Simulation summary

When interstitial H in Fr3Lu(PO4)2 (P-3m1) (in the growth that favours it most) is calculated with r2SCAN with HSE06 band edges, the formation energy in the +1 charge state with the Fermi level at the valence band maximum is -1.71 eV, the formation energy in the 0 charge state with the Fermi level at the valence band maximum is 3.20 eV and the formation energy in the -1 charge state with the Fermi level at the valence band maximum is 6.99 eV. When V_Li in LiAlGe (F-43m, #216) (growth conditions most conducive to defect formation) is calculated with r2SCAN with HSE06 band edges, the formation energy in the 0 charge state with the Fermi level at the valence band maximum is 0.14 eV and the formation energy in the -1 charge state with the Fermi level at the valence band maximum is 0.16 eV. When As_P in Zn7P10 (Fdd2, #43) (16b position, fractional coordinates 0.08, 0.25, 0.21, optimal growth conditions for forming the defect) is calculated with r2SCAN with HSE06 band edges (remark: Its formation energy is below zero at every Fermi level, so either the crystal takes up this defect in bulk, or a competing phase that would limit it isn't listed), the formation energy in the 0 charge state with the Fermi level at the valence band maximum is -0.11 eV. We ran r2SCAN with HSE06 band edges on F_O in orthorhombic Sr2ScGaO5 (8c site at fractional coordinates (0.01, 0.75, 0.25), growth optimized for forming this defect) and found that its formation energy in the +1 charge state with the Fermi level at the valence band maximum is -2.43 eV and its formation energy in the -1 charge state with the Fermi level at the valence band maximum is 5.76 eV. We ran r2SCAN with HSE06 band edges on N_O in CsTaB2O6 (Pmn2_1, #31) (under growth conditions most conducive to the defect, on the 2a site at (0, 0.48, 0.74)) and found that its formation energy in the +1 charge state with the Fermi level at the valence band maximum is 1.69 eV, its formation energy in the 0 charge state with the Fermi level at the valence band maximum is 2.44 eV and its formation energy in the -1 charge state with the Fermi level at the valence band maximum is 4.93 eV. When F_O in Li2GeO3 (Cmc2_1, #36) (8b position, fractional coordinates 0.15, 0.18, 0.4, optimal growth conditions for forming the defect) is calculated with r2SCAN with HSE06 band edges, the formation energy in the +1 charge state with the Fermi level at the valence band maximum is -2.25 eV, the formation energy in the 0 charge state with the Fermi level at the valence band maximum is 1.96 eV and the formation energy in the -1 charge state with the Fermi level at the valence band maximum is 5.84 eV. We ran r2SCAN with HSE06 band edges on Cu vacancy in CuMg2GaS4 (I-42m) (in the growth that favours it most) (remark: further charges may be stable) and found that its formation energy in the 0 charge state with the Fermi level at the valence band maximum is 0.87 eV and its formation energy in the -1 charge state with the Fermi level at the valence band maximum is 1.42 eV. When P on Ga's site in GaAl4P5 (Imm2) (in the growth that favours it most) is calculated with r2SCAN with HSE06 band edges, the formation energy in the +2 charge state with the Fermi level at the valence band maximum is -0.77 eV, the formation energy in the +1 charge state with the Fermi level at the valence band maximum is 0.47 eV, the formation energy in the 0 charge state with the Fermi level at the valence band maximum is 1.96 eV, the formation energy in the -1 charge state with the Fermi level at the valence band maximum is 4.21 eV and the formation energy in the -2 charge state with the Fermi level at the valence band maximum is 7.00 eV. We ran r2SCAN+rVV10 with HSE06 band edges on Mg on In's site in In2AlSb3 (I-4m2) (in the growth that favours it most) and found that its formation energy in the 0 charge state with the Fermi level at the valence band maximum is 0.68 eV and its formation energy in the -1 charge state with the Fermi level at the valence band maximum is 0.70 eV. When Cd on Zn's site in Cd4ZnS5 (R3m) (in the growth that favours it most) is calculated with r2SCAN with HSE06 band edges (remark: Its formation energy is below zero at every Fermi level, so either the crystal takes up this defect in bulk, or a competing phase that would limit it isn't listed), the formation energy in the +2 charge state with the Fermi level at the valence band maximum is 0.32 eV and the formation energy in the 0 charge state with the Fermi level at the valence band maximum is -0.29 eV. We ran r2SCAN+rVV10 with HSE06 band edges on interstitial Li in rock-salt LaP (Fm-3m) (in the growth that favours it most) (remark: Its formation energy is below zero at every Fermi level, so either the crystal takes up this defect in bulk, or a competing phase that would limit it isn't listed) and found that its formation energy in the +1 charge state with the Fermi level at the valence band maximum is -0.40 eV and its formation energy in the 0 charge state with the Fermi level at the valence band maximum is -0.27 eV. We ran r2SCAN+rVV10 with HSE06 band edges on Si_Ga in Ba2YGaTe5 (Cmc2_1, #36) (growth conditions most conducive to defect formation) (remark: further charges may be stable) and found that its formation energy in the +1 charge state with the Fermi level at the valence band maximum is -0.14 eV and its formation energy in the 0 charge state with the Fermi level at the valence band maximum is 0.54 eV.